First-principles data

## an O vacancy with 2 N in place of 2 O beside it near the interface of amorphous Al2O3 on amorphous InGaZnO4, 1.2 Å into the amorphous Al2O3 from interface 1
r2SCAN results
remark: one site in one model; a metastable level in HSE06; the glass itself may hold the carrier; includes a wider rearrangement of the stack; the same calculation in HSE06 missed its lab check
(+1/0) charge transition level above the a-InGaZnO4 VBM: 0.69 eV

## O vacancy in the vicinity of the a-InGaZnO4/a-SiO2 interface, 0.8 Å into the amorphous InGaZnO4 from interface 1
TASK results
remark: one site in one model; the glass itself may hold the carrier; a lower structure may be missing; the same calculation in HSE06 missed its lab check
(+2/0) charge transition level above the a-InGaZnO4 VBM: 2.14 eV